Simulation summary

Calculations on zinc impurity atoms dissolved in Pd2Si (space group P-62m) (rich limits set by the pure elements or spontaneous vacancies, ignoring other compounds) with PBEsol on r²SCAN geometries (remark: not checked against measurements; this route is in doubt) yield an equilibrium Ea for interstitial diffusion from the ground-state site, Pd-rich of 5.05 eV and an equilibrium Ea for interstitial diffusion from the ground-state site, Si-rich of 3.94 eV.